Task: estimate the LDA result for Ni9GaGe2 [P-3m1] (remark: doubtful: it includes the strain energy of another functional's geometry).
Answer: energy of mixing from Ni3Ge and Ni3Ga in the Pm-3m structure -2.218 meV/atom